crystal	symmetry	case	expt.	method	remark	result
calcite-type gallium orthoborate	R-3c	uniaxial strain ∥ [0001]: -1.6%	-	DFT (PBEsol)	-	strain energy per atom 1.779 meV per atom; σ_uniaxial (tensile > 0) -3.777 GPa
Ba1 Ga2 La1 Zn2	P-3m1	-	-	LAK	-	near-Fermi-level density of states (DOS, window half-width ≈ 0.2 eV) 0.391 states/eV per atom
Ge1 Li2 Pb1 S4	I-42m	uniaxial strain ∥ [001]: -2.4%	-	DFT (r2SCAN)	-	lowest optical phonon frequency at Γ (imaginary shown as negative) 24.83 cm-1; direction-averaged optical dielectric constant 6.729; mean long-wavelength refractive index 2.594; birefringence n∥ − n⊥ relative to the optic axis 0.051
In1 Se2 Y1	R-3m	-	-	WC	-	volume per atom 27 Å^3/atom
Cu1 Mo3	P2/m	lattice fixed to that of Mo3Ag	-	PET-OMat-S (machine-learned potential)	without LO-TO splitting	highest Γ-point phonon frequency 197 cm-1
Co2 Ge1 Zn2	P-3m1	uniaxial strain ∥ [11-20]: -1.6%	-	MACE-MPA-0 (machine-learned potential)	-	lowest optical phonon frequency at Γ (imaginary shown as negative) 115.4 cm-1
NbSi2	Cmcm	-	NbSi2 (C40, P6222): density = 5.66 g/cm³	DFT (r2SCAN)	-	ρ_calc 5.495 g/cm^3; mean NN distance 2.516 Å; cell parameter a 3.540 Å; b 14.26 Å; c-axis length 3.568 Å; average distance from the Nb site to its 10 nearest neighbors 2.712 Å
Sc2Pd2LiAu	Amm2	-	-	DFT (PBEsol)	-	bulk modulus 106 GPa
Fe1 Mn1 Pd1	I4mm	-	-	optB88-vdW	not the ground state; doubtful: it includes the strain energy of another functional's geometry	E_f 0.1 eV per atom
Si6 Ti2 Zr1	C222	-	-	DFT (PBEsol)	-	bulk resistivity at room temperature 17 uOhm cm
MgCd3Ge2O8	R-3m	-	-	DFT (PBEsol)	-	hole effective mass (harmonic mean over directions) 1.158 m_0; Hill-averaged shear modulus GH 55.99 GPa; polycrystalline Young's modulus (Hill) 150.1 GPa; elastic modulus C11 222.1 GPa; elastic modulus C12 113.6 GPa
Ge3 Si11	R3m	+2.4% [1-100] uniaxial strain, lateral dimensions fixed	-	hybrid DFT (HSE06)	-	calculated minimum direct energy gap 1.650 eV; strain energy per atom 6.832 meV per atom; σ_uniaxial (tensile > 0) 4.347 GPa
TiPt3	I4/mmm	-	-	r2SCAN-L	-	E_f -0.8 eV per atom
Ag1 Cu2 Sb1 Te4	I-42m	lattice fixed to that of AgCu2AsTe4	-	DFT (r2SCAN)	-	mean NN distance 2.580 Å; average distance from the Sb site to its 4 nearest neighbors 2.776 Å
Ni2Te	Cmcm	+1.5% biaxial strain in the (010) plane	-	r2SCAN+rVV10	without LO-TO splitting	highest Γ-point phonon frequency 275 cm-1
As1 Ga1 In2 P1 Sb1	Cm	+2.25% [100]/[010] shear strain	-	HISS	-	calculated minimum direct energy gap 0.876 eV; strain energy per atom 1.265 meV per atom; shear stress component 0.659 GPa